When the neutral Pd_In defect in Cu2InPd [P4/mmm] (32-atom cell) is calculated with HSEsol, the density of states N(E) averaged over approximately E_F ± 0.4 eV is 0.269 states/eV per atom.
We ran HSE06 on Pd4RuTi3 [P4/mmm] and found that its density of states N(E) averaged over approximately E_F ± 0.4 eV is 0.347 states/eV per atom.
We ran BLYP on Ir substituting for Co in RuCo2CuAl4 [C2/m] (1 in 8) and found that its density of states N(E) averaged over approximately E_F ± 0.4 eV is 0.396 states/eV per atom.
We ran LDA on the Ga_As defect (site 1 of 3) in As4CuGe3 [Pmn2_1] (1 in 16) and found that its density of states N(E) averaged over approximately E_F ± 0.4 eV is 0.291 states/eV per atom.